Computed values

Rh₈Mo [I4/mmm], (001)-plane biaxial strain: -3% / PET-OMAD-S (machine-learned potential) / strain-induced change in total energy: 38.75 meV per atom / direction-averaged in-plane stress σip (positive for tension): -16.00 GPa
Ga3Al5PAs7 [R3m], at 4.5 GPa / MVS / hole effective mass (harmonic mean over directions): 0.357 m0
He [Im-3m] / GW (G0W0 from PBEsol) / theoretical band-gap energy: 27.00 eV
RuLuBa₂O₆ [P4/mmm], cell parameters taken from Sr₂LuRuO₆ / r²SCAN (remark: doubtful) / spin polarization near the Fermi level: 13.55 %
SnCdNaKS₄ [I4̄], [100], [001] shear strain component = +1.5% / HSE / mean nearest-neighbour distance: 2.562 angstrom / minimum first-shell distance around Na: 2.796 angstrom / distance from Na to its farthest first-shell neighbor: 2.804 angstrom
Ti₂SiGeO₈ [I4̄m2], cell parameters taken from Zr₂SiGeO₈ / TPSS / electron effective mass m*: 4.16 m0
ReTe₂Cl₁₂ [P1̄], +2.4% strain along the [001] axis, no transverse cell relaxation / HSE / max. atomic spin moment ms: 2.554 Bohr magnetons
W₂NbGe₂Si₄ [Fmm2], -1.5% axial strain in the [010] direction / HSE12+SOC / theoretical band-gap energy: 0.00 eV
Ga₂Al₂ScN₅ [I4̄m2] / HSE / theoretical band-gap energy: 3.69 eV
Bi₂NiFeZr₄ [Pm] / N12 / formation energy from the elements: -0.38 eV/atom
HfZrPdS6 [P1], +1% biaxial strain in the (010) plane / HSEsol / theoretical band-gap energy: 1.44 eV
Ge₉Si [I4̄] / PET-OMAD-S (machine-learned potential) / cell volume per atom: 22.5 Å³ per atom
Cu₆PtGe [P6̄m2] / SevenNet-l3i5 (machine-learned potential) / lowest zone-centre optic mode frequency (negative when imaginary): 73.68 1/cm
Pb₂SrBaS₄ [P2/m], cell parameters taken from BaSrPb₂Se₄ / RS-DDH / theoretical smallest direct gap: 2.518 eV
Cu₅Co₂ [R3̄m] / GGA-PBEsol / total magnetic moment per atom: 0.45 Bohr magnetons per atom
Mg₃S₂Se [Cm] / HSE / cell volume per atom: 23.8 Å³ per atom